At the r²SCAN level, Si-site Sn at an a-type TED in carborundum (SiC) [P6_3mc, hexagonal] (4H, Burgers vector b = 1/3⟨11-20⟩, dislocation line ∥ [0001], (1-100) glide plane, most stable core found, one defect every 10.1 Å along the dislocation) (remark: this method missed its lab check in Si; may not be converged with the cell's size; a better reconstructed core would probably bind less) shows a segregation energy to the dislocation for charge state 0, sign chosen so that positive means attraction of 2.47 eV.
According to r²SCAN, Se on Si's site at the perfect screw dislocation in Si [Fd-3m] (Burgers vector 1/2⟨110⟩, line along ⟨110⟩, core structure: glide set, reconstructed with a double period, one defect per 15.4 Å of line) (remark: this method missed its lab check; the clean core has a lower form, which was corrected for) has a segregation energy to the dislocation for charge state +1, sign chosen so that positive means attraction of 0.99 eV and a segregation energy to the dislocation for charge state 0, sign chosen so that positive means attraction of 1.20 eV.